- (110)-oriented cubic NiCuSi surface (F-43m), 5.7 Å thick film: DFT-PBEsol density of states within about 0.2 eV of the Fermi energy 0.584 states/eV per atom
- tetragonal PdAu2 (I4/mmm): DFT-PBE cell parameter a 2.935 Å, c-axis length 11.85 Å
- In2AlBO6 (R32): MACE-MPA-0 (machine-learned potential) E_form -2.1 eV per atom
- monoclinic TaWSi4 (C2/m), neutral Si monovacancy (V_{Si}) (next to 5 Si, 3 Ta and 2 W), 36-atom supercell, referenced to the pure elements: MACE-MPA-0 (machine-learned potential) defect formation energy 2.0 eV
- (11-20)-oriented rhombohedral ZnSnN2 surface (R3m), 5.1 Å thick film: DFT-PBE γ_surf 1.2 J/m2
- orthorhombic Hf2Ta3C5 (Immm): DFT-r2SCAN density of states within about 0.2 eV of the Fermi energy 0.282 states/eV per atom
- (010)-oriented monoclinic W6C5 surface (C2/m), 9.1 Å thick film: DFT-PBEsol γ_surf 3.1 J/m2
- InSbSeTe2 (R3m), sheet, 1 layer: DFT (LDA) (remark: doubtful: it includes the strain energy of another functional's geometry) E_form -0.2 eV per atom
- rhombohedral In2NAs (R3m), Hg incorporated on the In sublattice (Hg_{In}) (3-fold site), 1 out of 14: DFT (LDA) density of states within about 0.4 eV of the Fermi energy 0.177 states/eV per atom
- (11-20)-oriented rhombohedral Si2CGe surface (R3m), 3.4 Å thick film: DFT-PBEsol theoretical energy gap 0.7 eV
- zinc-blende AlP (F-43m), (110) surface, 7.7 Å film: r2SCAN0 valence band maximum below the vacuum level 6.8 eV
- (111)-oriented L12 VPt3 surface, 4.5 Å thick film: DFT-PBE work function Φ 5.4 eV
- (100)-oriented tetragonal SrCu2As2 surface (I4/mmm), 4.1 Å thick film: SevenNet-0 (machine-learned potential) γ_surf 0.6 J/m2
- NiGe, (010) thin film, thickness ≈ 10 Å, Pt substituted for the outermost Ni: DFT-PBE mean nearest-neighbour distance 2.405 Å, thickness t measured between outermost atomic centres 8.808 Å, first-neighbor distance from a substitutional site to the film's host atoms 2.422 Å
- Hf2ZrCN2 (Pm): DFT-r2SCAN crystal density 11.25 g/cm³, mean nearest-neighbour distance 2.271 Å, cell parameter a 5.617 Å, b 3.238 Å, c-axis length 7.925 Å, conventional unit cell angle β 90.01 degrees
- monoclinic InCu7O4 (C2/m): DFT-PBEsol cell parameter a 6.283 Å, b 5.911 Å, c-axis length 9.131 Å
- (001)-oriented monoclinic RbSO2F surface (P21/m), 20.4 Å thick film: DFT-PBEsol mean nearest-neighbour distance 1.830 Å, geometric slab thickness excluding atomic radii 18.70 Å, minimum interatomic distance 1.478 Å
- rhombohedral In2TeP (R-3m): DFT-r2SCAN density of states within about 0.4 eV of the Fermi energy 0.214 states/eV per atom
- trigonal VW2NbS8 (P3m1), neutral S-on-W antisite (S_{W}) (site 2 of 2), 36-atom supercell, referenced to the pure elements: MACE-MPA-0 (machine-learned potential) (remark: doubtful: it includes the strain energy of another functional's geometry) defect formation energy 4.8 eV
- tetragonal Li2TaNbO6 (I4mm): DFT-PBE (remark: doubtful: it includes the strain energy of another functional's geometry) E_form -2.6 eV per atom
- (001)-oriented α-Sn surface, 6.6 Å film with H-terminated surfaces: DFT-PBE film thickness t between the outermost non-hydrogen atom centers 4.849 Å, smallest separation between two non-hydrogen atoms 2.848 Å
- monoclinic ZrSnS4 (P2/m), 2D form, N = 2 layers: PBE+D3(BJ) mean nearest-neighbour distance 2.557 Å, thickness t measured between outermost atomic centres 8.745 Å, average interlayer distance d 5.791 Å
- (110)-oriented fcc In surface, 8.5 Å thick film: BLYP γ_surf 0.1 J/m2 [experimental value: In (I4/mmm): mean surface energy 0.63 J/m² (generally measured just below melting point)]
- monoclinic ordered Al0.5Ga0.5As (Cm): DFT (LDA) mixing energy relative to GaAs and AlAs in the P63mc structure 2.909 meV atom⁻¹
- Ga2Al2PAs3 (R3m), (11-20) surface, 3.9 Å film: DFT (LDA) E_vac − E_CBM 4.0 eV
- monoclinic ZrCl4 (P2/c): TPSS (remark: doubtful) CBM effective mass 3.29 m_e
- ThFePb (P-62m): SevenNet-0 (machine-learned potential) E_form -0.1 eV per atom
- (100)-oriented orthorhombic TiMoSi2 surface (Pmn21), 5.9 Å thick film: DFT-PBEsol γ_surf 2.2 J/m2
- (100)-oriented orthorhombic KLaHf2O6 surface (Imm2), 11.7 Å thick film: DFT-PBE valence band maximum below the vacuum level 5.9 eV
- MoReSe4 (Pmma): DFT-PBE density of states within about 0.4 eV of the Fermi energy 0.378 states/eV per atom
- La4HfZr3O14 (R-3m): DFT-PBEsol (remark: doubtful: it includes the strain energy of another functional's geometry) E_form -3.6 eV per atom
- (001)-oriented MnP-type PtGe surface, 6.1 Å thick film: DFT-PBE γ_surf 1.0 J/m2